First-principles data

Q: What does HSE06 give for a Zr–F defect pair (Zr_La–F_O) in hexagonal La₂O₃ (charge-state-specific ground-state geometry) (remark: the supercell may bias an open shell's anisotropy; a charge isn't stable at this strain; not checked against measurements)?
A: The Fermi level above EV at which the stable charge state changes between +1 and 0, with +2% biaxial strain in the (001) plane is 4.484 eV.

Task: estimate the HSE06 result for a F–Ca defect pair (F_N–Ca_Ga) in GaN (charge-state-specific ground-state geometry) (remark: it may have changed its form; a charge isn't stable at this strain; not checked against measurements).
Answer: Fermi level above EV at which the stable charge state changes between +1 and -1, with +2% biaxial strain in the (001) plane 3.058 eV